First-principles data

r²SCAN predicts that ErAl3 (No. 166) has a bulk modulus K of 84 GPa.